DFT results

With the study of a defect (r²SCAN, against HSE06's band edges), we obtain for Sn on Bi's site in Bi2(SeO3)2(SeO4) (space group C2/c) a defect formation energy at mid-gap under the most favorable growth conditions of 2.20 eV.

With learned potential, on a structure that it relaxed and DFT didn't, we obtain for ThCr2Si2-type LaCo2Si2 (001) (space group I4/mmm) (slab: large) a ΔE_C* (MLFF energy and relaxation, not DFT-relaxed) of 3.16 eV, a ΔE_O* (MLFF energy and relaxation, not DFT-relaxed) of -1.69 eV and an E_ads(C) − E_ads(O) from an MLIP (MLIP-relaxed structure, no DFT relaxation) of 4.852 eV.